germanium (111) surface strained by +3% with chlorine on two-thirds of its sites and arsenic on the rest / VASP (PBE) / energy change upon grafting -0.325 eV per site
silicon (111) surface strained by +1% with hydrogen on two-thirds of its sites and bromine on the rest / GGA-PBEsol / energy change upon grafting -0.255 eV per site